First-principles data

acetylacetone (enol) adsorbed on bare Pt(111) (coverage 0.94 per nm², intact) was studied in r2SCAN+rVV10 (remark: this method missed its lab check), where its energy of adsorption, negative when adsorption is favorable equals -1.53 eV.
regular O atom near the a-Al₂O₃/a-In₃GaZn₂O₈ interface (6.8 Å into the amorphous In3GaZn2O8 from interface 1, total charge +1, reaction: O-H → H on another O, sought towards the channel's middle) was studied in r²SCAN (remark: one path at one site in one model; the start is hardly a minimum; not checked against measurements), where its forward activation energy equals 0.00 eV.
Within transition-state theory on optB88-vdW//r2SCAN+rVV10, the reaction MoF6 → MoF5* + F* on bare Cu(111) (0.88 nm² cell, gas at 10 Pa) (remark: r2SCAN+rVV10 missed its lab check on sticking probabilities; the product can fall back, so it assumes a further step that takes 1 s) is found to have a log10(net TOF / s⁻¹) at 150 °C, without competing reactions of -12.8, a log10(net TOF / s⁻¹) at 250 °C, without competing reactions of -12.2, a log10(net TOF / s⁻¹) at 350 °C, without competing reactions of -12.1 and a log10(net TOF / s⁻¹) at 450 °C, without competing reactions of -11.9.
wurtzite AlN co-doped with Li (8.33% of cation sites) and Hf (16.7% of cation sites) (stress-free, one quasi-random Al36Hf8Li4N48 cell) was studied in r2SCAN+rVV10, where its longitudinal sound velocity v_33^D equals 7.73 km/s.
Within r2SCAN + spin-orbit coupling, orthorhombic CGeV₃ (No. 63) (r2SCAN structure, axes a < c < b) is found to have a G/A (ballistic) across (001) of 0.607 ×10¹⁵ S/m², a G/A (ballistic) across (100) of 0.361 ×10¹⁵ S/m², a G/A (ballistic) across (010) of 0.389 ×10¹⁵ S/m², a G/A (ballistic) across (110) of 0.366 ×10¹⁵ S/m², a G/A (ballistic) across (101) of 0.437 ×10¹⁵ S/m² and a G/A (ballistic) across (011) of 0.581 ×10¹⁵ S/m².
The reaction Si-O + HF → Si-F + H-O of one molecule with one Si-O bond in porous organosilicate glass (SiCOH) with two methyl groups to three Si (modelled as Si27C18O45H54) (at one 1.64 Å bond picked for a low transition state, with the attacked Si bonded to 3 O and 1 C, and the leaving O to 2 Si at an angle of 128° to the bond, at the transition state) was studied in r2SCAN+rVV10 (remark: the glass is a bond-switching model), where its Bader charge on the attacked Si atom equals 3.14 e, its Bader charge q(O) of the leaving atom equals -1.58 e, its Bader charge of the molecule-derived F equals -0.82 e and its q_Bader(transferred H) equals 0.70 e.
Within harmonic transition-state theory on optB88-vdW//rev-vdW-DF2, the elementary step CCC* → C2* + C* on Mo₅Si₃(110) with Si termination (remark: the same calculation in rev-vdW-DF2 missed its lab check on barriers; the saddle has no imaginary mode on a rigid slab) is found to have a base-10 logarithm of the forward reaction rate constant in s⁻¹ at 200 °C of -6.1, a base-10 logarithm of the forward reaction rate constant in s⁻¹ at 300 °C of -2.8, a base-10 logarithm of the forward reaction rate constant in s⁻¹ at 400 °C of -0.5 and a lg(k_rev/s⁻¹) at 300 °C, site-normalised, unit coverages of 8.2.
rutile TiO₂ with 2 Ti replaced by Al and 1 oxygen vacancy in a supercell of 16 formula units (lowest arrangement found, (110) film clamped to the lattice of MoO2, space group P1, the ideal rutile cell's axes a ≤ b) was studied in LDA (remark: the same calculation in r2SCAN+rVV10 missed its lab check; the rutile cell can't hold a distortion that may lower it; functionals disagree on whether it's polar; for one orientation of the dopants; the cell is polar, so this may be a frozen ferroelectric's response; r2SCAN+rVV10 missed a lab check of how strain shifts anatase's soft mode; undoped rutile TiO2 comes out much too soft), where its soft phonon frequency for polarization along a equals 46 cm-1, its wavenumber of the soft transverse optical phonon polarised along b equals 46 cm-1, its frequency of the c-polarised soft phonon equals 46 cm-1, its relative weight of the soft mode in the phonon part of the permittivity (E ∥ a) equals 0.26, its soft-mode dielectric strength normalised to the sum over all polar phonons (E ∥ b) equals 0.26 and its ratio of the soft-mode dielectric strength to the ionic permittivity along c equals 0.26.
A Zn atom (neighbours O at 1.90, 1.95, 2.03 and 2.05 Å; nearest metal In at 2.97 Å; 2.39 Å from the defect) at interstitial H (charge +1; as a hydroxyl; nearest metals Zn at 2.4 Å, Zn at 2.4 Å, In at 2.5 Å, Ga at 2.6 Å and Ga at 2.9 Å) in a-InGaZnO₄ cooled at a rate of 3 × 10¹² K/s was studied in r²SCAN (remark: not checked against measurements; a learned potential made the glass; includes a lasting rearrangement of the glass; without the cell's charged background, about 0.2 eV higher per unit of positive charge; with the core hole its sign may differ), where its Zn 1s BE shift (initial state only) vs. mean Zn BE of the defect-free film equals -0.11 eV and its initial-state Zn 1s core-level shift (CLS) from the same atom's binding energy in the pristine structure equals 0.18 eV.
Within PBEsol ΔSCF on r2SCAN+rVV10 geometries, a surface N atom (bonded to 4 Ga; 0.8 Å below the surface's top heavy atom; N-Ga 1.91 to 1.96 Å; one of 3 alike) of GaN(0001), with H on three in four of the top Ga atoms (remark: its lab check passed, but had no case like this; the slab has an unscreened polarization field) is found to have a N 1s XPS binding energy on the vacuum scale with single-line experimental calibration of 402.60 eV.
Within r2SCAN-D4//ωB97X-D3(BJ), the gas-phase dissociative electron attachment e⁻ + AsS2 → AsS⁻ + S (remark: not checked against measurements) is found to have a thermodynamic threshold (T = 0 K) of 1.17 eV.
A Ga atom (bonded to 4 O; 3.23 Å from the defect) at interstitial H (charge +1; as a hydroxyl; nearest metals In at 2.5 Å, In at 2.7 Å, In at 2.7 Å, In at 2.9 Å and In at 3.0 Å) in a-InGaO (In:Ga = 3:1) was studied in LAK on r2SCAN geometries (remark: such values missed their lab check; a learned potential made the glass; includes a lasting rearrangement of the glass), where its ⁷¹Ga C_Q equals 19.2 MHz.
A surface Si atom (bonded to 4 O, and to O of the adsorbate; 3.3 Å below the adsorbate-free surface's top heavy atom) beside intact adsorbed Hf(OMe)4 on amorphous SiO₂ with a surface Si-CH₃ density of 4.1 nm⁻² (coverage 0.69 per nm²) was studied in r2SCAN on r2SCAN+rVV10 geometries (remark: one small patch, and a learned potential made the glass), where its net Bader charge of the silicon atom in the ground state equals 3.24 e and its net Bader charge of the core-ionized silicon atom, core-hole charge included equals 3.41 e.
Al on In's site with added H near the interface of amorphous HfO2 on amorphous In2O3 (3.0 Å into the amorphous In2O3 from interface 1) was studied in HSE06 (remark: one site in one model; one charge is only metastable; the glass itself may hold the carrier; this method missed its lab check), where its (+3/+2) charge transition level above the a-In₂O₃ VBM equals 2.11 eV.
Sb substituting for Al at an IDB*-type inversion domain boundary on (101̄0) in hexagonal AlN (No. 186) (charge 0) was studied in HSE06 on r2SCAN geometries (remark: not checked against measurements), where its ΔE_seg (site adjacent to the fault plane, nearest position, negative = segregation favored) equals -0.061 eV.
Within HSE06, titanium in an interstitial position in diamond cubic Si (net spin 3 μB at charge +1 and 2 μB at charge 0) (remark: this level is far from its measurements) is found to have a charge-state transition level (+1/0) referenced to the VBM of 1.06 eV and a charge-state transition level (+1/0) under the CBM of 0.08 eV. Experiment gives Si (Fd-3m) a defect level above the valence band of 0.89 eV (for Ti, donor (0/+), interstitial) and a defect level below the conduction band of 0.27 eV (for Ti, single donor, interstitial Ti).
Within LAK on r2SCAN geometries, an O atom (bonded to 3 Ga at 1.80 to 1.93 Å) in amorphous In-Ga-Zn oxide (In:Ga:Zn = 1:3:2) (defect-free, quenched sample 7) (remark: such values missed their lab check; a learned potential made the glass) is found to have a ¹⁷O QCC (C_Q) of 4.64 MHz.
Within r²SCAN, Si_Lu-V_Lu pair in orthorhombic LuSi (No. 63) (remark: this method missed its lab check on diffusion in compounds; its lowest form is 2 × Lu vacancy plus Si interstitial; a lower path may exist) is found to have a migration energy along a of 1.72 eV, an E_a for diffusion ∥ a, including the formation energy, stoichiometric material at 300 °C of 6.48 eV, an a-direction migration barrier E_m (reference: lowest metastable intermediate on the path) of 1.58 eV, an activated-state energy for defect transport in the a direction, measured from the unreconstructed structure of 1.67 eV, a migration energy along the b axis of 2.03 eV and a b-axis diffusion activation energy, E_f + E_m, stoichiometric crystal at 300 °C of 6.79 eV.
Within HSE06 on r2SCAN+rVV10 geometries, a freestanding HfO₂ membrane with (010) faces and 4 cation layers, derived from the monoclinic P21/c polymorph (bare) (remark: not checked against measurements; it may have no barrier to the lower form; only metastable; the k-mesh can miss a band edge) is found to have an ionisation energy (mean of both faces) of 8.52 eV, an E_ea averaged over the two sides of 3.34 eV and a computed band gap E_g (counting any surface states) of 5.18 eV.
the fluorine–scandium neutral-atom pair in isolation (lowest electronic state found, head-on collision, by centre-of-mass energy) was studied in scalar-relativistic MP2 (remark: not checked against measurements), where its minimum approach distance at an energy of 1 eV equals 1.303 Å, its minimum approach distance at an energy of 3 eV equals 1.262 Å, its minimum approach distance at an energy of 10 eV equals 1.159 Å, its minimum approach distance at an energy of 30 eV equals 0.988 Å, its minimum approach distance at an energy of 100 eV equals 0.760 Å and its minimum approach distance at an energy of 300 eV equals 0.572 Å.
Gallium-site erbium in β-Ga₂O₃ (octahedral Ga site, neutral, 1e20 defects/cm³) was studied in HSE06 (partly with r2SCAN force constants) + T-matrix and Boltzmann transport (remark: the same calculation in r2SCAN missed its lab check; the longest shear waves are probably too slow), where its mean rate of pure mass-difference scattering of phonons by defects at 1 THz equals 0.18 ns⁻¹.
Within harmonic transition-state theory on optB88-vdW//rev-vdW-DF2, the reaction Rh(CH3CH(CH2)CH3)F2* → RhF2* + CH3CH(CH2)CH3* on Al/Rh-terminated RhAl(110) (remark: the same calculation in rev-vdW-DF2 missed its lab check on barriers; no saddle, as the path falls straight to the products) is found to have a base-10 logarithm of the forward reaction rate constant in s⁻¹ at 200 °C of 2.2, a base-10 logarithm of the forward reaction rate constant in s⁻¹ at 300 °C of 4.0, a base-10 logarithm of the forward reaction rate constant in s⁻¹ at 400 °C of 5.2 and a lg(k_rev/s⁻¹) at 300 °C, site-normalised, unit coverages of 7.0.
Within transition-state theory on r2SCAN+rVV10 (no better than guessing on published processes), the initial uptake of tricarbonyl(trimethylenemethane)ruthenium after the inhibitor butanal (100 Pa; a layer with a one-molecule gap in each cell wherever it stays) on bare Ru(0001) versus β-Si3N4(0001) with 6.0 OH and 6.0 NH per nm² (precursor at 10 Pa) (remark: this method missed its lab check on sticking probabilities; first steps on ideal surfaces, not a film's selectivity; the slab has a lower form; this approach missed its lab check on selectivity; uptake on Ru(0001) is rough; uptake on hydroxylated Si3N4 may be too low) is found to have a lg of the uptake rate on Ru(0001) relative to that on hydroxylated Si₃N₄, at 150 °C of 14.4 and a lg of the uptake rate on Ru(0001) relative to that on hydroxylated Si₃N₄, at 250 °C of 12.9.
Aluminum on the rhenium site in tetragonal AlRe₂ (No. 139) was studied in PBEsol + dilute-defect thermodynamics (remark: not checked against measurements), where its effective defect formation energy E_f,eff from the local Arrhenius slope of concentration at 300 °C, stoichiometric compound equals 1.41 eV, its effective formation energy at 300 °C with 0.2 at.% excess Al equals 0.00 eV and its effective formation energy at 300 °C with 0.2 at.% excess Re equals 2.82 eV.
Within r2SCAN on r2SCAN+rVV10 geometries, an F atom (bonded to N; one of 3 alike) of intact adsorbed NF3 on adsorbate-free Ir(111) (coverage 0.98 per nm²) (remark: at best metastable, as a reacted form is lower) is found to have a net Bader charge of the fluorine atom in the ground state of -0.28 e, a net Bader charge of the core-ionized fluorine atom, core-hole charge included of 0.12 e and an adsorbate Bader electron gain in the core-hole state (overstates charge transfer) of 0.78.
gaseous Zn(NEt2) (name: (diethylamido)zinc) was studied in ωB97M-V without VV10//ωB97X-D3(BJ), where its dipole moment equals 0.03 D.
gaseous VCl4 (name: vanadium tetrachloride) was studied in ωB97X-D3(BJ), where its V(center)–Cl(ligand) distance equals 2.118 Å, its θ_min(Cl–V–Cl) equals 107 degrees and its largest ∠Cl–V–Cl equals 111 degrees.
the NF₂ + H⁺ + 2e⁻ channel in the electron ionization of gas-phase NHF₂ was studied in CCSD(T)//ωB97X-D3(BJ) (remark: not checked against measurements), where its thermodynamic threshold (T = 0 K) equals 16.72 eV.
The reaction H* + H* → H2(g) (recombinative desorption) at the two atoms of the upper terrace's last dimer (Ge-H and Ge-H) on otherwise clean Si(001)-2×1 with rebonded SB steps (4.73 nm² cell) was studied in rev-vdW-DF2//r2SCAN+rVV10 (remark: r2SCAN+rVV10 missed its lab check on barriers; a structure isn't fully relaxed; the steps were kept buckled, though a level form with spins is lower in some methods), where its barrier for the back reaction of the adsorbed products equals 0.79 eV.
gas-phase dissociative attachment (e + Zr(NCO)₄ → NCO + Zr(NCO)₃⁻) was studied in PBE0-D3(BJ)//ωB97X-D3(BJ) (remark: not checked against measurements; a ground state's spin is unsure), where its thermodynamic threshold (T = 0 K) equals 3.71 eV.
A Si dangling bond (backed by three Si, a centre of the Pb family) near the interface of Si(111) surface covered with SiO₂ (1.1 Å into the Si from interface 1) was studied in HSE06 (remark: one site in one model), where its integrated spin density in charge state -1 equals 0.00 μB, its nearest-neighbour distance of the Si atom (Si–Si), q = -1 equals 2.353 Å and its atomic charge of Si in the intrinsic atomic orbital basis, charge state -1 equals -0.26 e.
Within PBEsol on HSE06 geometries, a vacancy of Ga in zinc-blende GaAs (F-43m) (charge -1, spin 1, about C3v symmetry, nucleus: Ga with 4 As at 2.44 to 2.47 Å, 2.44 Å from the atom with the most spin, mean of 3 alike) (remark: probably depends on the cell's size) is found to have a Voronoi spin population of the atom of 0.011 electrons.